Computed values

1. Pt5Sn (space group Cmmm): GGA-PBEsol D(E) averaged from about 0.2 eV below to about 0.2 eV above EF 0.873 states/eV per atom, Hill shear modulus 58.45 GPa, Hill-averaged Young's modulus 162.6 GPa, Poisson's ratio (Voigt–Reuss–Hill average) 0.391, polycrystalline longitudinal elastic wave velocity vl 4.109 km/s, polycrystalline transverse sound velocity 1.741 km/s